{"compound": "Ca1 Sb2 Te4", "space_group": "R-3m", "system": "pair: Ca Sb", "method": "PET-MAD, in a cluster expansion on structures that the potential relaxed and DFT didn't", "ordering energy ΔE_ord (CE trained on ML potential energies) [meV atom⁻¹]": 9}